Calculated properties

crystal; space group; case; method; remark; result
amorphous In-Ga-Zn oxide (In:Ga:Zn = 4:1:1); -; "Ga atom (bonded to 4 O; 3.76 Å from the defect) at an O vacancy holding two H (charge 0; as two H on metals; the missing O was bonded to 3 In and 1 Zn; nearest metals In at 2.2 Å, Zn at 2.2 Å, In at 2.3 Å, In at 2.5 Å and Ga at 3.2 Å)"; r²SCAN; "such values missed their lab check; a learned potential made the glass"; "C_Q(⁷¹Ga) 21.5 MHz; asymmetry parameter η of the electric field gradient tensor 0.53"
In-Ga-Zn oxide (amorphous, 1:2:1 metal atomic ratio); -; "H atom (neighbours Ga at 1.67 Å (which has 4 O), Zn at 1.77 Å (3 O); nearest O at 2.93 and 2.95 Å) at an O vacancy holding two H (charge +2; as one H on metal and a hydroxyl; the missing O was bonded to 1 In, 1 Ga and 1 Zn; nearest metals Zn at 1.9 Å, Ga at 2.1 Å, In at 2.9 Å, Ga at 3.3 Å and Ga at 3.3 Å)"; LAK on r2SCAN geometries; "such values missed their lab check, which had only other elements; a learned potential made the glass"; "nuclear quadrupole coupling constant C_Q of ²H 0.072 MHz; asymmetry parameter η of the electric field gradient tensor 0.26"
monoclinic HfO2; -; substitutional W on the Hf site paired with substitutional La on the Hf site, charge +2, spin 1/2, about C1 symmetry, nucleus: Hf with 7 O at 2.00 to 2.57 Å, 2.19 Å from the atom with the most spin; PBEsol on HSE06 geometries; -; site spin magnetisation (Voronoi-cell integration) -0.010 electrons
CH2CHCHCH2(a) → CH2CHCCH2(a) + H(a) on the Rh(211) surface with a preadsorbed oxygen density of 5.6 atoms/nm²; -; surface cell area 1.07 nm²; harmonic transition-state theory on RPBE//rev-vdW-DF2; "the layer rearranges into a higher form than its reference, and a lower one may exist; the search may have missed a lower arrangement of the layer; any barrier to entering the layer is left out"; log10 of the reactive uptake coefficient at 300 °C, excluding site blocking by the layer -8.1
InGaZnO4; P2/m; O interstitial paired with a Ga-on-Zn antisite, cation-ordered cell, M = 0 μB at charge +1, M = 1 μB at charge 0, metastable structure in charge state +1; r²SCAN; "one charge is never the lowest (negative U); the pair isn't bound at some charges; one vibration describes it poorly; from an extrapolated curve; such values missed their lab check"; "Huang–Rhys factor for lattice relaxation after the charge-state change 0 → +1, evaluated in charge state +1 48; Huang–Rhys factor for lattice relaxation after the charge-state change +1 → 0, evaluated in charge state 0 100"
gas-phase ligand exchange between Rh(CH3)F5 and Al(CH3)3 to form Rh(CH3)2F4 and Al(CH3)2F; -; -; transition-state theory with Eckart tunneling on ωB97M-V//ωB97X-D3(BJ); "not checked against measurements; in ωB97M-V at 300 °C it's limited by collisions, so only an upper bound; a species has a lower, rearranged form; needs a change of spin, so may be far slower; a far lower saddle may exist; overstated, as the saddle lies below the reactants; the pair may be trapped as a complex; a path in another spin may be far faster; a species is a high-lying quartet, not what would really form"; "log₁₀ k∞(100 °C) on the quartet PES (k∞ in cm³ molecule⁻¹ s⁻¹) -9.5; log₁₀ k∞(200 °C) on the quartet PES (k∞ in cm³ molecule⁻¹ s⁻¹) -9.5; log₁₀ k∞(300 °C) on the quartet PES (k∞ in cm³ molecule⁻¹ s⁻¹) -9.4; log₁₀ k∞(400 °C) on the quartet PES (k∞ in cm³ molecule⁻¹ s⁻¹) -9.4"
(2×2)-O/Ru(0001) (0.25 ML, hcp hollow); -; "Co atom (in C12H9Co2O6; bonded to 5 C, and to 2 Ru of the surface) of reacted dicobalt hexacarbonyl tert-butylacetylene (split into C12H9Co2O6 (on O and Ru) and H (on Ru)), coverage 0.57 × 10¹⁴ cm⁻²"; PBEsol ΔSCF on r2SCAN+rVV10 geometries; "not checked against measurements; other products may be lower; less sure for a transition metal in a compound"; core-level Co 2p3/2 binding-energy shift (relative to Co bonded to 5 C and Co in gaseous CCTBA, after adding the adsorbate-free surface's work function) -2.21 eV
W diffusion along the Σ5 (001) twist grain boundary in bcc Mo; -; -; r²SCAN; this method missed its lab check; "substitutional W energy relative to the most stable W site there 0.00 eV; energy of substitutional W paired with an Mo-site vacancy, relative to the lowest-energy W state there 1.47 eV; relative energy of the W interstitial or interstitialcy, referenced to the most stable W state there 2.03 eV"
β-Si3N4; P63/m; substitutional Ge on the Si site paired with substitutional C on the Si site, charge -1, spin 1/2, about C1 symmetry, nucleus: Si with 4 N at 1.72 to 1.74 Å, 2.49 Å from the atom with the most spin; PBEsol on HSE06 geometries; -; site spin magnetisation (Voronoi-cell integration) 0.037 electrons
aqueous Ge-Si scission with NH2O⁻ as the etching species (Ge(SiH3)2(OH)-SiH3 cluster for SiGe); -; extra explicit waters: 3, etchant: 1 M, mechanism: associative; ωB97M-V/C-PCM//B3LYP-D4; "this method missed its lab check; no saddle was found, so a constrained structure stands in for it"; Gibbs energy at 25 °C of the second transition state, where the germanium–silicon bond breaks, referenced to infinitely separated reactants 75.6 kJ mol⁻¹
zincblende InP; F-43m; interstitial H paired with substitutional Mg on the In site, charge 0, atom: P with 1 H at 1.41 Å and 3 In at 2.58 Å, 1.4 Å from the defect; r2SCAN ΔSCF; "such values missed their lab check, which had only other elements; one k-point can split like atoms by about 0.3 eV"; "P 2p core-level shift (CLS) referenced to the ideal bulk crystal 0.83 eV; initial-state term of ΔEB(P 2p) (defective minus perfect crystal) 0.54 eV; final-state relaxation contribution to the P 2p BE shift from the perfect-lattice value 0.29 eV"
amorphous Ga2O3; -; "Ga atom (bonded to 5 O; 2.79 Å from the defect) at interstitial H (charge +1; as a hydroxyl; nearest metals Ga at 2.4 Å, Ga at 2.5 Å, Ga at 2.8 Å, Ga at 3.0 Å and Ga at 3.1 Å)"; HSE06 on r2SCAN geometries; "such values missed their lab check; a learned potential made the glass; includes a lasting rearrangement of the glass"; C_Q(⁷¹Ga) -16.9 MHz
AuAl2; Fm-3m; N at a vacancy of Au near Au on Al's site; GGA-PBEsol; not checked against measurements; formation energy relative to that of interstitial N next to a vacancy of Al -0.91 eV
Hf-doped cubic SrTiO3 (Pm-3m) with 6.25% of the Ti sites substituted (1.0×10²¹ cm⁻³); -; periodic charge-neutral doping, pristine r2SCAN lattice constants, SOC not included; LAK on r2SCAN geometries; "the same calculation in HSE06 missed its lab check; forms that distort the whole host were lower"; calculated change in Eg with doping (host-like valence edge to host-like conduction edge) 0.065 eV
α-Al2O3; R-3c; As on O's site, net spin 0 μB at charge +3 and 1 μB at charge +2, in a metastable form at charge +3; HISS; "it has rearranged away from the named sites; one charge is never the lowest (negative U); such values missed their lab check"; "structural relaxation energy of the q = +3 state from the atomic positions of the q = +2 state 2.18 eV; Huang–Rhys factor for lattice relaxation after the charge-state change +2 → +3, evaluated in charge state +3 45; effective vibrational energy ħΩ of the charge +3 state along the +3/+2 configuration coordinate 43 meV; structural relaxation energy of the q = +2 state from the atomic positions of the q = +3 state 2.49 eV; Huang–Rhys factor for lattice relaxation after the charge-state change +3 → +2, evaluated in charge state +2 66; effective vibrational energy ħΩ of the charge +2 state along the +3/+2 configuration coordinate 34 meV"
H-containing O_C complex near the SiO2/4H-SiC(11-20) interface; -; 2.5 Å on the 4H-SiC side of interface 1; r²SCAN; "one site in one model; not checked against measurements"; ΔE_pass (molecular H2 reference, EF at 4H-SiC midgap, negative if exothermic) -0.45 eV
amorphous oxide of In and Zn in the atomic ratio 5:1; -; "H atom (of a hydroxyl; nearest O at 0.973 and 2.26 Å; its O has Zn at 2.25 Å (which has 4 O), In at 2.25 Å (4 O), In at 2.40 Å (6 O)) at interstitial H (charge -1; as a hydroxyl; nearest metals Zn at 2.5 Å, Zn at 2.7 Å, In at 2.8 Å, In at 2.8 Å and In at 2.9 Å)"; HSE06 on r2SCAN geometries; "such values missed their lab check, which had only other elements; a learned potential made the glass; it may ionize in a larger cell; metals trap two of the electrons, and in HSE06 such forms are almost never as stable as charge +1"; "nuclear quadrupole coupling constant C_Q of ²H 0.285 MHz; asymmetry parameter η of the electric field gradient tensor 0.03"
H-passivated Si(111) surface with one H per top-layer Si; -; ordered monolayer of the alkene C8H3F5 (Si-H* + R-CH=CH2 → Si-CH2CH2R*, R = pentafluorophenyl), 2.61 molecules per square nanometre, with 1 in the computational cell; rev-vdW-DF2; "this kind of calculation missed its lab check; such changes were mostly too negative"; coating-induced vacuum level shift without band bending 0.86 eV
alpha-quartz SiO2; P3221; C on O's site next to interstitial Li, net spin 1 μB at charge 0 and 0 μB at charge -1; HISS; such values missed their lab check; "vertical emission energy for radiative electron capture at charge state 0 2.54 eV; Franck-Condon photoionization energy for electron release from charge -1 5.09 eV; photon energy of vertical emission on hole capture at charge -1, if radiative 3.88 eV; E_abs for hole photoemission to the valence band from q = 0 (vertical) 6.43 eV"
m-HfO2(001) on a-SiO2; -; "Si atom (bonded to 3 O at 1.56 Å; 2.3 Å from the defect's centre; 6.0 Å into the amorphous SiO2 from the interface) at an O vacancy (charge +2; 4.9 Å into the amorphous SiO2 from the interface) in a stack"; HSE; one small model of the interface; Si IAO charge (ground state) 1.92 e
monoclinic ZrO2; -; substitutional Mg on the Zr site paired with substitutional Ge on the Zr site, charge -2, atom: Mg with 7 O at 2.09 to 2.65 Å, part of the defect; HSE06 ΔSCF on r2SCAN geometries; "such values missed their lab check, which had only other elements; the frozen core may make Mg's shifts 10 to 20% too large"; Mg 2p core-level shift with respect to Mg_Zr in the -2 charge state 0.26 eV
rutile SnO2; P42/mnm; substitutional In on the Sn site paired with substitutional In on the Sn site, charge +1, spin 3/2, about C1 symmetry, nucleus: O with 1 Sn at 2.13 Å and 2 In at 2.22 to 2.29 Å, with the most spin; HSE; "a lower, rearranged state exists; a state with opposed spins is lower; the ground state is unsure"; site-projected net spin of p character (PAW sphere) 0.731 electrons
HCHO(ads) → HCO(ads) + H(ads) on Ir(111) at a CO precoverage of 7.8 nm⁻²; -; surface cell area 1.03 nm²; RPBE//rev-vdW-DF2; "the layer rearranges into a higher form than its reference, and a lower one may exist; the saddle is mainly another motion than the bond's breaking; the reactant is unbound in this method, so this means little"; barrier height from the adsorbed reactant to the transition state 0.22 eV
gas-phase dissociative ionization e⁻ + LaCl3(PMe3) → LaCl2(PMe3)⁺ + Cl + 2 e⁻; -; -; B2GP-PLYP-D3(BJ)//ωB97X-D3(BJ); not checked against measurements; thermochemical reaction threshold ΔE(0 K) 10.57 eV